| crystal | space group | case | theory | remark | result |
|---|---|---|---|---|---|
| gas-phase dissociation HNsBu2⁺ → CH3CHNHCH(CH3)CH2CH3⁺ + C2H5 | - | parent molecule: di-sec-butylamine | ωB97M-V//ωB97X-D3(BJ) | not checked against measurements | fragmentation energy at 0 K 0.77 eV |
| amorphous Al<sub>2</sub>O<sub>3</sub> with 7.2 F/nm² | - | reaction Al(acac)* + F* + Sn(acac)2(g) → Al(acac)2* + SnF(acac)(g) at a top Al atom (originally bonded to 2 O and 2 F), 1.11 nm^2 surface supercell | RPBE//r²SCAN+rVV10 | not checked against measurements; crowded by its periodic images; one patch of a glass that a learned potential made; the surface is metastable, as it has a lower form | ligand-uptake reaction energy 0.77 eV |
| hydrogenated amorphous silicon carbide (SiC:H) with 42% H (modelled as Si40C44H60) | - | reaction Si-Si + HCl → Si-Cl + H-Si of one molecule with one Si-Si bond, at one 2.49 Å bond picked for a low product, with the attacked Si bonded to 1 H, 2 C and 1 Si, and the leaving Si to 3 C and 1 Si at angles of 98°, 107° and 135° to the bond | rev-vdW-DF2 on r²SCAN+rVV10 geometries | the same calculation in r2SCAN+rVV10 missed its lab check on reaction energies; the glass is a bond-switching model | energy change on reaction, starting from the free gas and the gas-free glass (negative when favoured) -0.72 eV |
| amorphous HfO2 with 6.7 F per nm² | - | reaction Hf(C2H5)* + 3 F* → Hf vacancy + HfF3(C2H5)(g) at a top Hf atom (originally bonded to 5 F and 1 O), 1.19 nm² cell | HSE06-D3(BJ)//r²SCAN+rVV10 | not checked against measurements; one patch of a glass that a learned potential made; the surface is metastable, as it has a lower form | energy required for desorption of the etch product 4.01 eV |
| gas-phase dissociation Sn(OH)(Me-amd)⁺ → Sn(OH)⁺ + Me-amd | - | Me-amd: N,N'-dimethylacetamidinato | ωB97M-V//ωB97X-D3(BJ) | not checked against measurements | fragmentation energy at 0 K 2.73 eV |
| free-standing TiO<sub>2</sub>(001) thin film (rutile, P42/mnm, 10 cation layers) | - | (2×2) cell, 4 H<sub>2</sub>O(ads)/84 Å² on each side | r²SCAN+rVV10 | not checked against measurements | interlayer spacing between cation layers 1 and 2 (numbered from the surface, averaged over both faces) 1.218 Å; interlayer spacing between cation layers 2 and 3 (numbered from the surface, averaged over both faces) 1.714 Å; interlayer spacing between cation layers 3 and 4 (numbered from the surface, averaged over both faces) 1.273 Å; interlayer spacing between cation layers 4 and 5 (numbered from the surface, averaged over both faces) 1.671 Å; interlayer spacing between cation layers 5 and 6 (numbered from the surface, averaged over both faces) 1.291 Å |
| reaction Co(CH2CHCH2)(CO)3(g) + 2 SiH4(g) → CoSi2(s) + 3/2 C2H2(g) + 3 CO(g) + 5 H2(g) | - | - | RPBE//rev-vdW-DF2 | this method missed its lab check, putting depositions too far uphill | ΔE<sub>rxn</sub> (electronic) 4.08 eV; reaction Gibbs energy at 200 °C with all gaseous species at partial pressures of 1 bar -0.47 eV; reaction Gibbs energy at 300 °C with all gaseous species at partial pressures of 1 bar -1.29 eV; reaction Gibbs energy at 400 °C with all gaseous species at partial pressures of 1 bar -2.13 eV |
| β-Si<sub>3</sub>N<sub>4</sub> | P6<sub>3</sub>/m, #176 | complex formed by substitutional C on the Si site and substitutional C on the Si site, charge state -2 | r2SCAN | such values missed their lab check | initial-state N 1s core-level binding energy shift relative to the pristine crystal for an atom 6.0 Å from the defect center -1.03 eV |